First-principles data

hybrid DFT (HSE06) predicts that Ga_i near the a-Al₂O₃/a-InGaZn₄O₇ interface (0.2 Å into the amorphous Al2O3 from interface 1, bonded to 4 O at charge +3, bonded to 3 O + 2 Zn at charge +1) (remark: one site in one model) has a net spin magnetic moment in charge state +2 of 1 Bohr magnetons, a closest-neighbor bond length of the Ga atom, to O, charge state +2 of 1.853 Å, an intrinsic atomic orbital charge, Ga atom, q = +2 of 0.60 e and a maximum on-site spin moment from Hirshfeld partitioning, on Ga, charge state +2 of 0.30 Bohr magnetons.
rev-vdW-DF2 predicts that CH₂CNCCH on the Co/Si-terminated (110) surface of CoSi₂ has a change in zero-point energy upon adsorption of 0.12 eV, a net atoms-in-molecules (AIM) charge of the adsorbate of -2.56 e, a ΔWF on adsorption, 1.21 nm² per adsorbate of -0.37 eV and a maximum harmonic vibrational wavenumber of the adsorbate of 3115 cm⁻¹.
RPBE predicts that S diffusion along the (11-22)[1-100] symmetric tilt grain boundary in hcp Ru (remark: the same calculation in r2SCAN missed its lab check) has an activation energy for diffusion along [11̄00] (including any defect formation energy) of 2.54 eV, an activation energy for diffusion along [112̄3̄] (including any defect formation energy) of 1.96 eV, a change in diffusion activation energy from bulk to boundary (direction of lowest activation energy) of -0.81 eV and an activation enthalpy of s·δ·D_gb relative to volume diffusion, lowest-energy direction of -1.62 eV.
DFT (r2SCAN) predicts that a Ga atom (neighbours O at 1.75, 1.79 and 1.82 Å; nearest metal Ga at 2.84 Å; 2.15 Å from the defect) at an O vacancy (charge +2; the missing O was bonded to 2 Ga; nearest metals Ga at 2.2 Å, Ga at 2.7 Å, Ga at 2.9 Å, In at 3.4 Å and In at 3.5 Å) in amorphous oxide of In and Ga in the atomic ratio 1:2 (remark: such values missed their lab check; a learned potential made the glass) has a gallium-71 quadrupolar coupling C_Q of 62.0 MHz and a quadrupolar asymmetry of 0.48.